Calculated properties

GAM gives a neutral iron-site vacancy ($\mathrm{V_{Fe}}$) in trigonal Fe$_2$MgBa$_3$O$_9$ [#164] (30-atom supercell) a cell spin magnetic moment of 2.004 μ_B and a maximum site-projected spin moment of 2.546 μ_B.